According to r2SCAN+rVV10, C8H6O2N2S4 (space group P-1) has a ΔE(VB1–VB2) of 0.41 eV. According to r2SCAN+rVV10 shifted to the HSE06 gap, Cs6SF4 (space group Cmcm) has a refractive index in the long-wavelength limit of 1.71, a high-frequency relative permittivity of 2.92, a refractive index n (λ = 589 nm) of 1.75, a Δn (long-wavelength limit) of 0.028, an optical anisotropy Δn (589 nm) of 0.041 and an Abbe coefficient of 21. According to r2SCAN+rVV10, K3Os(SO2)(CN)4·H2O (space group P-1) has an elastic modulus c24 of 2.3 GPa, an elastic modulus c25 of 2.6 GPa, an elastic modulus c26 of -2.7 GPa, an elastic modulus c34 of 3.5 GPa, an elastic modulus c35 of -2.0 GPa and an elastic modulus c36 of -0.8 GPa. At the r2SCAN level, CuLaSn2 (space group Cmcm) shows an interband contribution to ε_2 at 3 eV of 16 and an interband contribution to ε_2 at 5 eV of 9.3.